First-principles data

Formula; Space group; Case; lab value; Functional; Surface formation energy [J m-2]
Bi₂OCl₂F₂; C2/m, no. 12; (201) surface plane; -; r2SCAN+rVV10; 0.28
Ir₂Ac; Fd3̄m, no. 227; (311) surface plane; -; r²SCAN; 1.56
L12 Ir₃Zr; Pm3̄m, no. 221; (110) surface plane; -; r²SCAN; 2.87
Ta; Im-3m; (100) surface; Ta (Im-3m): mean surface energy 2.5 J/m² (solid-vapor, at the melting point); r2SCAN+rVV10; 2.98
Pd₃Lu; Pm3̄m, no. 221; (111) surface plane; -; r²SCAN; 1.58
NbHfC₂; R3̄m, no. 166; (101̄4) surface plane; -; r²SCAN; 1.67
Pd₂IrHf; P4/mmm, no. 123; (001) surface plane; -; r²SCAN; 2.24
Nd₂TeS₂; P3̄m1, no. 164; (011̄3) surface plane; -; r²SCAN; 0.60
Pt₂MgY; Fm3̄m, no. 225; (331) surface plane; -; r²SCAN; 1.22
WYC₂; Pnma, no. 62; (101) surface plane; -; r²SCAN; 1.90
beta1-NiZn; P4/mmm; (100) surface, no spin; -; r²SCAN; 2.03
α-TiY₂O₅; -; (210) surface plane; -; r²SCAN; 0.91